DFT results

formula, functional, remark, segregation energy from its most stable site in bulk Ag (negative if bound) [eV]
C diffusion along the Σ9 (221)[1-10] symmetric tilt grain boundary in fcc Ag, DFT (PBEsol), the same calculation in r2SCAN missed its lab check, -0.41